DFT results

Zn(C<sub>2</sub>H<sub>5</sub>)_ads + MoOF<sub>4</sub>_ads → Zn(C<sub>2</sub>H<sub>5</sub>)F_ads + MoOF<sub>3</sub>_ads over Mo(110); harmonic transition-state theory on RPBE//rev-vdW-DF2 (remark: only an estimate, as no saddle converged); log10(k<sub>f</sub>/s⁻¹) at 200 °C, per site at unit coverages: 2.9; log10(k<sub>f</sub>/s⁻¹) at 300 °C, per site at unit coverages: 4.7; log10(k<sub>f</sub>/s⁻¹) at 400 °C, per site at unit coverages: 6.0; log10 of the reverse reaction rate per site in s⁻¹ at unit coverages and 300 °C: 6.0
reaction RhCp(CO)2* → Rh(CO)2* + (Cp)* on Rh(111) precovered with 5.1 O per nm², cell cross-section 1.57 nm^2; harmonic transition-state theory on optB88-vdW//rev-vdW-DF2 (remark: the same calculation in rev-vdW-DF2 missed its lab check on clean surfaces' barriers; a lower path may have been missed; DFT didn't follow the whole path; may be too fast, as any rise to the separated fragments isn't counted); log10 k<sub>fwd</sub> (s⁻¹) at 200 °C: -0.8; log10 k<sub>fwd</sub> (s⁻¹) at 300 °C: 1.7; log10 k<sub>fwd</sub> (s⁻¹) at 400 °C: 3.5; log10 of the reactive sticking probability at 300 °C, assuming no blocking by the layer: 0.0
the reaction Co(tmeda)Cl* → CoCl* + tmeda* on Al/Co-terminated CoAl(110), tmeda: tetramethylethylenediamine; harmonic transition-state theory on r²SCAN+rVV10//rev-vdW-DF2 (remark: the same calculation in rev-vdW-DF2 missed its lab check on barriers; the energy of spin polarization is rev-vdW-DF2's; may be too high, as its change with spin is borrowed; only an estimate, as no saddle converged; the slab's lower magnetic state isn't used); log10 k<sub>fwd</sub> (s⁻¹) at 200 °C: 4.2; log10 k<sub>fwd</sub> (s⁻¹) at 300 °C: 5.7; log10 k<sub>fwd</sub> (s⁻¹) at 400 °C: 6.8
SiI<sub>3</sub>CH<sub>3</sub>* → SiI<sub>2</sub>CH<sub>3</sub>* + I* step on the Si-terminated PtSi(011) slab (axes b < a < c); harmonic transition-state theory on RPBE//rev-vdW-DF2 (remark: the reactant is unbound in this method, so this means little); log10 k<sub>fwd</sub> (s⁻¹) at 200 °C: 10.0; log10 k<sub>fwd</sub> (s⁻¹) at 300 °C: 10.6; log10 k<sub>fwd</sub> (s⁻¹) at 400 °C: 11.0
the reaction MoI4* + SiI3* → MoI3* + SiI4* on Si-terminated Mo5Si3(110); harmonic transition-state theory on optB88-vdW//rev-vdW-DF2 (remark: the same calculation in rev-vdW-DF2 missed its lab check on barriers; close to its periodic image, so may depend on the cell's size; the saddle is only one stage's, and another may be higher; DFT didn't follow the whole path); log10(k<sub>f</sub>/s⁻¹) at 200 °C, per site at unit coverages: -5.7; log10(k<sub>f</sub>/s⁻¹) at 300 °C, per site at unit coverages: -2.4; log10(k<sub>f</sub>/s⁻¹) at 400 °C, per site at unit coverages: -0.1; log10 of the reverse reaction rate per site in s⁻¹ at unit coverages and 300 °C: -18.6
CHNH(ads) → CNH(ads) + H(ads) on the W(110) surface; harmonic transition-state theory on RPBE//rev-vdW-DF2; log10 k<sub>fwd</sub> (s⁻¹) at 200 °C: 1.7; log10 k<sub>fwd</sub> (s⁻¹) at 300 °C: 3.7; log10 k<sub>fwd</sub> (s⁻¹) at 400 °C: 5.1; log10 of the reverse reaction rate per site in s⁻¹ at unit coverages and 300 °C: 2.9
the reaction Ru(PhEt)(chd)* + O* → Ru(cyclo[C(CHCH3)CHCHCHCHCH])(chd)* + OH* on Ru(0001) precovered with 7.5 O per nm², 1.59 nm² cell, PhEt: ethylbenzene, chd: 1,3-cyclohexadiene; harmonic transition-state theory on RPBE//rev-vdW-DF2 (remark: may be too fast, as any rise to the separated fragments isn't counted); log10(k<sub>f</sub>/s⁻¹) at 200 °C, per site at unit coverages: 8.7; log10(k<sub>f</sub>/s⁻¹) at 300 °C, per site at unit coverages: 9.6; log10(k<sub>f</sub>/s⁻¹) at 400 °C, per site at unit coverages: 10.3
the reaction cyclo[CH(SiH)CHCHCHCH]* → (Cp)* + SiH* on Si-terminated ZrSi2(021) (axes c < a < b); harmonic transition-state theory on RPBE//rev-vdW-DF2; log10 k<sub>fwd</sub> (s⁻¹) at 200 °C: 11.7; log10 k<sub>fwd</sub> (s⁻¹) at 300 °C: 12.1; log10 k<sub>fwd</sub> (s⁻¹) at 400 °C: 12.5; log10 of the reverse reaction rate per site in s⁻¹ at unit coverages and 300 °C: 6.6
dissociation of adsorbed SiH<sub>2</sub>SiH<sub>2</sub> into 2 adsorbed SiH<sub>2</sub> on the Ni/Si-terminated NiSi(111) surface; harmonic transition-state theory on RPBE//rev-vdW-DF2; log10 k<sub>fwd</sub> (s⁻¹) at 200 °C: 10.5; log10 k<sub>fwd</sub> (s⁻¹) at 300 °C: 10.8; log10 k<sub>fwd</sub> (s⁻¹) at 400 °C: 11.1; log10 of the reverse reaction rate per site in s⁻¹ at unit coverages and 300 °C: 9.2
dissociation of adsorbed SiIOC(CH<sub>3</sub>)(CHC(CH<sub>3</sub>)(O)) into adsorbed SiOC(CH<sub>3</sub>)(CHC(CH<sub>3</sub>)(O)) and an adsorbed I atom on the Si-terminated (111) surface of NiSi<sub>2</sub>; harmonic transition-state theory on rev-vdW-DF2 (remark: this method missed its lab check on barriers; close to its periodic image, so may depend on the cell's size); log10 k<sub>fwd</sub> (s⁻¹) at 200 °C: 9.7; log10 k<sub>fwd</sub> (s⁻¹) at 300 °C: 10.2; log10 k<sub>fwd</sub> (s⁻¹) at 400 °C: 10.5; log10 of the reverse reaction rate per site in s⁻¹ at unit coverages and 300 °C: 9.5
loss of one H atom from adsorbed BH<sub>3</sub> to the Ir(111) surface, leaving BH<sub>2</sub>* and H*, at a fluorine precoverage of 7.8 atoms per nm², cell cross-section 1.03 nm^2; harmonic transition-state theory on r²SCAN+rVV10//rev-vdW-DF2 (remark: the same calculation in rev-vdW-DF2 missed its lab check on clean surfaces' barriers; no saddle was found on the path); log10 k<sub>fwd</sub> (s⁻¹) at 200 °C: 10.9; log10 k<sub>fwd</sub> (s⁻¹) at 300 °C: 11.5; log10 k<sub>fwd</sub> (s⁻¹) at 400 °C: 11.9; log10 of the reverse reaction rate per site in s⁻¹ at unit coverages and 300 °C: 12.5
Br atom transfer from adsorbed Al(CH<sub>3</sub>)Br<sub>2</sub> to the Al-terminated Al<sub>3</sub>Ta(110) surface, leaving Al(CH<sub>3</sub>)Br*; harmonic transition-state theory on optB88-vdW//rev-vdW-DF2 (remark: the same calculation in rev-vdW-DF2 missed its lab check on barriers); log10 k<sub>fwd</sub> (s⁻¹) at 200 °C: 8.2; log10 k<sub>fwd</sub> (s⁻¹) at 300 °C: 9.0; log10 k<sub>fwd</sub> (s⁻¹) at 400 °C: 9.5; log10 of the reverse reaction rate per site in s⁻¹ at unit coverages and 300 °C: 11.8; log₁₀ of the surface reaction probability per collision from the gas phase at 300 °C: 0.0
Cl atom transfer from adsorbed SiCl<sub>3</sub>F to the Si-terminated TaSi<sub>2</sub>(10-12) surface, leaving SiCl<sub>2</sub>F*; harmonic transition-state theory on optB88-vdW//rev-vdW-DF2 (remark: the same calculation in rev-vdW-DF2 missed its lab check on barriers); log10 k<sub>fwd</sub> (s⁻¹) at 200 °C: 5.7; log10 k<sub>fwd</sub> (s⁻¹) at 300 °C: 6.8; log10 k<sub>fwd</sub> (s⁻¹) at 400 °C: 7.6; log10 of the reverse reaction rate per site in s⁻¹ at unit coverages and 300 °C: -0.5; log₁₀ of the surface reaction probability per collision from the gas phase at 300 °C: -5.2
reaction Mo(N(CH3)2)2(NH2)* → Mo(N(CH3)2)(NH2)* + N(CH3)2* on Mo/N-terminated β-Mo2N(001); harmonic transition-state theory on r²SCAN+rVV10//rev-vdW-DF2 (remark: the same calculation in rev-vdW-DF2 missed its lab check on barriers); log10 k<sub>fwd</sub> (s⁻¹) at 200 °C: 7.3; log10 k<sub>fwd</sub> (s⁻¹) at 300 °C: 7.9; log10 k<sub>fwd</sub> (s⁻¹) at 400 °C: 8.4; log10 of the reverse reaction rate per site in s⁻¹ at unit coverages and 300 °C: 7.4
CH<sub>2</sub>CH* dissociation into CH<sub>2</sub>* and CH* on the Al-terminated θ-CuAl<sub>2</sub>(001) surface; harmonic transition-state theory on RPBE//rev-vdW-DF2; log10 k<sub>fwd</sub> (s⁻¹) at 200 °C: -3.0; log10 k<sub>fwd</sub> (s⁻¹) at 300 °C: -0.1; log10 k<sub>fwd</sub> (s⁻¹) at 400 °C: 1.9; log10 of the reverse reaction rate per site in s⁻¹ at unit coverages and 300 °C: -4.1
CH<sub>3</sub>CH* → CH<sub>2</sub>CH* + H* step on ruthenium/silicon-terminated CsCl-type RuSi(110); harmonic transition-state theory on RPBE//rev-vdW-DF2; log10 k<sub>fwd</sub> (s⁻¹) at 200 °C: 7.8; log10 k<sub>fwd</sub> (s⁻¹) at 300 °C: 8.7; log10 k<sub>fwd</sub> (s⁻¹) at 400 °C: 9.3; log10 of the reverse reaction rate per site in s⁻¹ at unit coverages and 300 °C: 8.1
the reaction CHC(O)CHO* + O* → CHC(O)CO* + OH* on Cu(111); harmonic transition-state theory on rev-vdW-DF2 (remark: this method missed its lab check on barriers); log10(k<sub>f</sub>/s⁻¹) at 200 °C, per site at unit coverages: 5.4; log10(k<sub>f</sub>/s⁻¹) at 300 °C, per site at unit coverages: 6.8; log10(k<sub>f</sub>/s⁻¹) at 400 °C, per site at unit coverages: 7.7; log10 of the reverse reaction rate per site in s⁻¹ at unit coverages and 300 °C: 6.0
splitting of CH<sub>2</sub>CCHCCH<sub>2</sub>* into CH<sub>2</sub>CCH* + CH<sub>2</sub>C* on the mixed aluminum/scandium-terminated Al<sub>3</sub>Sc(111) surface; harmonic transition-state theory on rev-vdW-DF2 (remark: this method missed its lab check on barriers); log10 k<sub>fwd</sub> (s⁻¹) at 200 °C: 2.6; log10 k<sub>fwd</sub> (s⁻¹) at 300 °C: 4.6; log10 k<sub>fwd</sub> (s⁻¹) at 400 °C: 6.0; log10 of the reverse reaction rate per site in s⁻¹ at unit coverages and 300 °C: 5.2
I atom transfer from adsorbed AlClI<sub>2</sub> to the Al-terminated Al<sub>3</sub>Ti(110) surface, leaving AlClI*; harmonic transition-state theory on rev-vdW-DF2 (remark: this method missed its lab check on barriers); log10 k<sub>fwd</sub> (s⁻¹) at 200 °C: 11.9; log10 k<sub>fwd</sub> (s⁻¹) at 300 °C: 12.0; log10 k<sub>fwd</sub> (s⁻¹) at 400 °C: 12.1; log10 of the reverse reaction rate per site in s⁻¹ at unit coverages and 300 °C: 11.9; log₁₀ of the surface reaction probability per collision from the gas phase at 300 °C: 0.0
the reaction cyclo[C(CH2CH3)(SiCl)CHCHCHCH]* → (EtCp)* + SiCl* on Si-terminated CoSi2(111); harmonic transition-state theory on r²SCAN+rVV10//rev-vdW-DF2 (remark: the same calculation in rev-vdW-DF2 missed its lab check on barriers); log10 k<sub>fwd</sub> (s⁻¹) at 200 °C: 3.0; log10 k<sub>fwd</sub> (s⁻¹) at 300 °C: 5.1; log10 k<sub>fwd</sub> (s⁻¹) at 400 °C: 6.5; log10 of the reverse reaction rate per site in s⁻¹ at unit coverages and 300 °C: -0.3
reaction dmap* + HI* → Hdmap* + I* on Ni(111), Hdmap: 1-dimethylamino-2-propanol, dmap: 1-dimethylamino-2-propoxide; harmonic transition-state theory on RPBE//rev-vdW-DF2 (remark: the path may rise further; only an estimate, as no saddle converged); log10(k<sub>f</sub>/s⁻¹) at 200 °C, per site at unit coverages: 6.8; log10(k<sub>f</sub>/s⁻¹) at 300 °C, per site at unit coverages: 7.9; log10(k<sub>f</sub>/s⁻¹) at 400 °C, per site at unit coverages: 8.6; log10 of the reverse reaction rate per site in s⁻¹ at unit coverages and 300 °C: -4.4
reaction cyclo[CH2CH2CH2CHCH]* → cyclo[CH2CH2CHCHCH]* + H* on Al-terminated γ-TiAl(110); harmonic transition-state theory on RPBE//rev-vdW-DF2 (remark: the reactant is unbound in this method, so this means little); log10 k<sub>fwd</sub> (s⁻¹) at 200 °C: -1.2; log10 k<sub>fwd</sub> (s⁻¹) at 300 °C: 1.1; log10 k<sub>fwd</sub> (s⁻¹) at 400 °C: 2.8
reaction Ti(CH3CH(CH3)O)4(NH3)* → Ti(CH3CH(CH3)O)4* + NH3* on N/Ti-terminated TiN(100); harmonic transition-state theory on r²SCAN+rVV10//rev-vdW-DF2 (remark: the same calculation in rev-vdW-DF2 missed its lab check on barriers; no saddle was found on the path); log10 k<sub>fwd</sub> (s⁻¹) at 200 °C: 12.1; log10 k<sub>fwd</sub> (s⁻¹) at 300 °C: 13.0; log10 k<sub>fwd</sub> (s⁻¹) at 400 °C: 13.1; log10 of the reverse reaction rate per site in s⁻¹ at unit coverages and 300 °C: 8.9
H atom transfer from adsorbed AlH(CH<sub>3</sub>)<sub>2</sub> to the Al-terminated RuAl(100) surface, leaving Al(CH<sub>3</sub>)<sub>2</sub>*; harmonic transition-state theory on optB88-vdW//rev-vdW-DF2 (remark: the same calculation in rev-vdW-DF2 missed its lab check on barriers); log10 k<sub>fwd</sub> (s⁻¹) at 200 °C: 3.2; log10 k<sub>fwd</sub> (s⁻¹) at 300 °C: 5.1; log10 k<sub>fwd</sub> (s⁻¹) at 400 °C: 6.4; log10 of the reverse reaction rate per site in s⁻¹ at unit coverages and 300 °C: 11.2; log₁₀ of the surface reaction probability per collision from the gas phase at 300 °C: 0.0
splitting of Si<sub>3</sub>H<sub>8</sub>* into SiH<sub>3</sub>SiH<sub>2</sub>* + SiH<sub>3</sub>* on the mixed cobalt/silicon-terminated CoSi(100) surface; harmonic transition-state theory on RPBE//rev-vdW-DF2 (remark: an adsorbate has partly split; it probably has a faster way to split); log10 k<sub>fwd</sub> (s⁻¹) at 200 °C: 8.1; log10 k<sub>fwd</sub> (s⁻¹) at 300 °C: 8.9; log10 k<sub>fwd</sub> (s⁻¹) at 400 °C: 9.5
reaction Ir(acac)* + H* → Ir* + Hacac* on Al/Ir-terminated IrAl(110), Hacac: acetylacetone (enol), acac: acetylacetonate; harmonic transition-state theory on r²SCAN+rVV10//rev-vdW-DF2 (remark: the same calculation in rev-vdW-DF2 missed its lab check on barriers); log10(k<sub>f</sub>/s⁻¹) at 200 °C, per site at unit coverages: -8.0; log10(k<sub>f</sub>/s⁻¹) at 300 °C, per site at unit coverages: -4.3; log10(k<sub>f</sub>/s⁻¹) at 400 °C, per site at unit coverages: -1.8; log10 of the reverse reaction rate per site in s⁻¹ at unit coverages and 300 °C: 5.5
the reaction Rh(PF3)3* → Rh(PF3)2* + PF3* on Al/Rh-terminated RhAl(110); harmonic transition-state theory on RPBE//rev-vdW-DF2; log10 k<sub>fwd</sub> (s⁻¹) at 200 °C: 5.8; log10 k<sub>fwd</sub> (s⁻¹) at 300 °C: 7.0; log10 k<sub>fwd</sub> (s⁻¹) at 400 °C: 7.8; log10 of the reverse reaction rate per site in s⁻¹ at unit coverages and 300 °C: -0.4
Ta(NH)F<sub>2</sub>_ads → Ta(HF)NF_ads on TaN(10-11) (ε phase, N surface termination); harmonic transition-state theory on rev-vdW-DF2 (remark: this method missed its lab check on barriers); log10 k<sub>fwd</sub> (s⁻¹) at 200 °C: -8.3; log10 k<sub>fwd</sub> (s⁻¹) at 300 °C: -4.3; log10 k<sub>fwd</sub> (s⁻¹) at 400 °C: -1.6; log₁₀ of the backward rate constant k<sub>b</sub> (s⁻¹) at 300 °C: 9.9
bond-breaking step that turns adsorbed CH<sub>3</sub>C(O)CC(CH<sub>3</sub>)O into adsorbed CH<sub>3</sub>CCC(CH<sub>3</sub>)O plus oxygen adatom on Al/Ni-terminated NiAl(110); harmonic transition-state theory on RPBE//rev-vdW-DF2; log10 k<sub>fwd</sub> (s⁻¹) at 200 °C: 2.7; log10 k<sub>fwd</sub> (s⁻¹) at 300 °C: 4.4; log10 k<sub>fwd</sub> (s⁻¹) at 400 °C: 5.6; log10 of the reverse reaction rate per site in s⁻¹ at unit coverages and 300 °C: 4.5
I2* dissociation into 2 I* on the Si-terminated IrSi(011) surface (lattice parameters b < a < c); harmonic transition-state theory on RPBE//rev-vdW-DF2 (remark: the saddle is mainly another motion than the bond's breaking); log10 k<sub>fwd</sub> (s⁻¹) at 200 °C: 11.1; log10 k<sub>fwd</sub> (s⁻¹) at 300 °C: 11.3; log10 k<sub>fwd</sub> (s⁻¹) at 400 °C: 11.4; log10 of the reverse reaction rate per site in s⁻¹ at unit coverages and 300 °C: -3.7; log₁₀ of the surface reaction probability per collision from the gas phase at 300 °C: -0.2
the reaction Al(acac)* → Al* + acac* on Co(0001), acac: acetylacetonate; harmonic transition-state theory on RPBE//rev-vdW-DF2 (remark: the barrier may be far too high, as the path may not begin at the reactant's lowest pose); log10 k<sub>fwd</sub> (s⁻¹) at 200 °C: -18.7; log10 k<sub>fwd</sub> (s⁻¹) at 300 °C: -13.5; log10 k<sub>fwd</sub> (s⁻¹) at 400 °C: -9.9; log10 of the reverse reaction rate per site in s⁻¹ at unit coverages and 300 °C: 9.5
the reaction CH3Br* → CH3* + Br* on Si-terminated tetragonal WSi2(112); harmonic transition-state theory on r²SCAN+rVV10//rev-vdW-DF2 (remark: the same calculation in rev-vdW-DF2 missed its lab check on barriers); log10 k<sub>fwd</sub> (s⁻¹) at 200 °C: 6.1; log10 k<sub>fwd</sub> (s⁻¹) at 300 °C: 7.1; log10 k<sub>fwd</sub> (s⁻¹) at 400 °C: 7.9; log10 of the reverse reaction rate per site in s⁻¹ at unit coverages and 300 °C: -14.9; log₁₀ of the surface reaction probability per collision from the gas phase at 300 °C: -3.5